Calculated properties

crystal  space group  method  result
monoclinic Ca<sub>3</sub>Cu<sub>3</sub>Al<sub>8</sub>  C2/m, monoclinic  r²SCAN  imaginary part of the dielectric constant due to interband transitions at 0.5 eV 55; imaginary part of the dielectric constant due to interband transitions at 0.75 eV 48; imaginary part of the dielectric constant due to interband transitions at 1 eV 42; imaginary part of the dielectric constant due to interband transitions at 1.25 eV 34; imaginary part of the dielectric constant due to interband transitions at 1.5 eV 34; imaginary part of the dielectric constant due to interband transitions at 2 eV 25
monoclinic AmTi<sub>2</sub>O<sub>6</sub>  C2/m, monoclinic  r²SCAN  number of electrons in occupied 2p states per O atom 4.8; mean energy of the filled oxygen 2p states measured from the valence band edge -2.92 eV
BaZrS3  Pm-3m  r2SCAN+rVV10  average electron effective mass 0.29 m_e
monoclinic Rb<sub>2</sub>Sr<sub>2</sub>UO<sub>6</sub>  C2/m, monoclinic  r2SCAN shifted to the HSE06 gap  threshold energy for direct absorption of 1 per micrometer 4.85 eV; calculated absorption onset energy minus bandgap 0.62 eV; threshold energy for direct absorption of 10 per micrometer 5.18 eV; 589 nm absorption coefficient due to k-conserving transitions 0.00 per μm; ideal solar cell efficiency for a 0.5 μm thick absorber with direct absorption only 0.0 %
tetragonal CaPdIn<sub>6</sub>  P4/mmm, tetragonal  r²SCAN  number of electrons in occupied 4d states per Pd atom 9.3; mean energy of the filled palladium 4d states measured from the Fermi level -3.56 eV; number of electrons in occupied 5s states per In atom 1.1; mean energy of the filled indium 5s states measured from the Fermi level -5.91 eV; number of electrons in occupied 5p states per In atom 2.2; mean energy of the filled indium 5p states measured from the Fermi level -3.20 eV
orthorhombic CuAgIn<sub>2</sub>  Amm2, orthorhombic  r²SCAN  width of the hyperbolic frequency range 0.00 eV; average interband ε₂ between 800 and 2500 nm 50
MgRhAg2  P4/mmm  r²SCAN  unscreened Drude plasma energy 5.32 eV; minimum unscreened ħω_p over polarizations 4.97 eV; localized surface plasmon resonance quality factor −ε<sub>1</sub>/ε<sub>2</sub> at 633 nm 0.19; solar absorptance of an opaque sample 40 %; visible light transmittance of a 10 nm film 26 %; width of the hyperbolic frequency range 0.00 eV
triclinic C<sub>19</sub>H<sub>10</sub>BrCl<sub>3</sub>O  P-1, triclinic  r2SCAN+SOC  bandgap (r2SCAN, SOC included) 2.33 eV
trigonal CsKPdF<sub>6</sub>  P3m1, trigonal  r²SCAN  number of electrons in occupied 2p states per F atom 5.6; mean energy of the filled fluorine 2p states measured from the valence band edge -2.32 eV
cubic Sr<sub>3</sub>Pt<sub>4</sub>Al<sub>4</sub>  I-43m, cubic  r²SCAN  DOS at the Fermi level (SOC included) 0.44 per eV per atom
monoclinic Zr<sub>2</sub>Pd<sub>3</sub>Cu<sub>2</sub>  C2/m, monoclinic  r²SCAN  small-sphere absorption in water over the 400–700 nm range 11 μm²/μm³; small-sphere absorption in water over the 700–1350 nm range 4.3 μm²/μm³
trigonal Li<sub>2</sub>CdO<sub>2</sub>  P-3m1, trigonal  r²SCAN  basal-plane hole effective mass 1.1 m_e; m<sub>h</sub>* (∥ c) 3.1 m_e